First-principles data

When Zn2MnO3 (space group Cmc2_1, no. 36) (temperature: 300) is calculated with r2SCAN (remark: without scattering by spins), the r2SCAN-BTE phonon thermal conductivity at room temperature, maximised over all directions is 21.47 W/m·K, the average LTC at room temperature excluding isotope scattering, from r2SCAN Boltzmann transport calculations is 19.03 W/m·K, the κph,a (300 K, r2SCAN BTE) is 16.72 W/m·K, the phonon thermal conductivity along b at room temperature from r²SCAN Boltzmann transport calculations is 16.72 W/m·K and the phonon thermal conductivity along the c axis at room temperature from r2SCAN Boltzmann transport calculations is 21.47 W/m·K.
We ran linear response in r2SCAN on MoRe (space group Pm-3m, no. 221) and found that its dimensionless e-ph coupling constant is 1.49.
When the (211) pyrochlore Gd2Sn2O7 surface is calculated with r2SCAN (remark: may be polar), the surface energy per unit area is 1.91 J m-2.
We ran r2SCAN+rVV10 on HgAsP (space group Pna2_1, no. 33) (temperature: 300) and found that its r2SCAN-BTE phonon thermal conductivity at room temperature, maximised over all directions is 1.30 W/m·K, its average LTC at room temperature excluding isotope scattering, from r2SCAN Boltzmann transport calculations is 1.09 W/m·K, its τ_4ph⁻¹/τ_tot⁻¹ for heat-carrying modes (r2SCAN-BTE, T = 300 K) is 20.1 %, its r2SCAN BTE mean free path Λ50 at 50% thermal conductivity accumulation at room temperature is 66.3 nm, its κph,a (300 K, r2SCAN BTE) is 1.12 W/m·K and its phonon thermal conductivity along b at room temperature from r²SCAN Boltzmann transport calculations is 0.85 W/m·K.